Computed values

Formula  Case  Functional  Remark  log10(R_Pt(111)/R_SiO2) for uptake at 150 °C  log10(R_Pt(111)/R_SiO2) for uptake at 250 °C  log10(R_Pt(111)/R_SiO2) for uptake at 350 °C
bare Pt(111) versus amorphous SiO2 with 4.1 OH per nm²  initial uptake of dicarbonyl(cyclopentadienyl)(ethyl)ruthenium with no inhibitor, precursor at 10 Pa  transition-state theory on optB88-vdW//r²SCAN+rVV10 (no better than guessing on published processes)  r2SCAN+rVV10 missed its lab check on sticking probabilities; first steps on ideal surfaces, not a film's selectivity; one patch of a glass that a learned potential made; the slab has a lower form; this approach missed its lab check on selectivity; uptake on Pt(111) may be too high; uptake on SiO2 is rough  3.1  3.5  3.8